Calculations on the reaction AlMe2* → AlMe* + Me* (further dissociation; following AlMe3 → AlMe2* + Me*; the grafted Al is bonded to three Cu of the surface) on unpassivated Cu(111) surface (in-plane supercell area 0.88 nm²) with rev-vdW-DF2//r2SCAN+rVV10 (remark: not checked against measurements) yield a reaction energy of 0.32 eV. With GGA-PBEsol, we obtain for cubic silicon carbide (F4̄3m) (tensile axis ∥ [211], all other σij = 0) a tensile stress (true) at 1% extension of 4.52 GPa, a tensile stress (true) at 2.5% extension of 11.1 GPa, a tensile stress (true) at 5% extension of 21.3 GPa, a tensile stress (true) at 7.5% extension of 30.5 GPa, a tensile stress (true) at 10% extension of 38.4 GPa and a tensile stress (true) at 12.5% extension of 44.7 GPa.